DFT (r2SCAN) gives Y$_{3}$Si$_{5}$ on an InGaP$_{2}$(001) substrate an interfacial energy σ of -0.409 J/m2. DFT (r2SCAN) predicts that IrSi on a SiGe(001) substrate has an interfacial energy σ of 1.16 J/m2. DFT (r2SCAN) predicts that Rh on an InAlAs$_{2}$(001) substrate has an interfacial energy σ of -0.392 J/m2. DFT (r2SCAN) gives HfSi on an InAs(110) substrate an interfacial energy σ of 0.838 J/m2. DFT (r2SCAN) gives La on ZnS(001) an interfacial energy σ of -4.99 J/m2. DFT (r2SCAN) predicts that PdIn on ZnTe(001) has an interfacial energy σ of 0.759 J/m2. DFT (r2SCAN) gives K on GaAs(110) an interfacial energy σ of -0.336 J/m2. DFT (r2SCAN) predicts that Ni$_{3}$Si on a Si(111) substrate has an interfacial energy σ of 0.600 J/m2.